Computed values

Compound; Space group; System; Method; Result; measured
Ta3B2S3; P3m1; -; r2SCAN; magnetic moment per atom 0.00 μB per atom; -
Ag3AuGa4Te8; P-4; -; r²SCAN+rVV10; V/N 30.0 A^3/atom; -
CdAs2; Pna2_1; -; HSE06; theoretical energy band gap 1.65 eV; CdAs2 (I4122): band gap 1.0 eV (298 K)
CsInBiSb3; Pnma; -; r²SCAN+rVV10; E_f -0.30 eV atom⁻¹; -
ScNb3O6; R32; -; r2SCAN; bulk modulus B_0 176 GPa; -
LuCoTe; F-43m; temperature: 300, bands: hse06, carriers: holes, doping: 19; strained cells' stresses (r²SCAN); longitudinal (P-wave) modulus fed into AMSET 202 GPa; -
CaAl2O4; R3; -; r2SCAN; "shear modulus of elasticity 30 GPa; tensile modulus 75 GPa"; -
(SF3)(BF4); Pnma; -; HSE06+D3; magnetic moment per atom 0.00 μB per atom; -
InAl3Sb4; I-42m; -; r2SCAN; V/N 30.8 A^3/atom; -
LiAlTiO4; Imma; -; HSEsol; "theoretical direct band gap 4.42 eV; calculated density 3.63 g/cm^3; E_compound − E_competing phases 35 meV/atom"; -
Sr3Eu3Mg2Si4O16; P2/c; -; r2SCAN; E_f -3.23 eV atom⁻¹; -
Cu2SCl; P-4m2; -; r²SCAN, from the optical spectrum; plasma frequency of the conduction electrons 3.15 eV; -
FeCo5Ga4; P4/mmm; -; r²SCAN, from the optical spectrum; plasma frequency of the conduction electrons 4.28 eV; -
Lu3SiSe2; P-3m1; (01-12) face; r2SCAN; vacuum work function 3.09 eV; -
Ni3Au6O14; R-3; no spin; r²SCAN+U; calculated density 7.14 g/cm^3; -
BaPb14Ti16SnO48; Pmm2; -; r2SCAN; "shear modulus of elasticity 44 GPa; tensile modulus 109 GPa"; -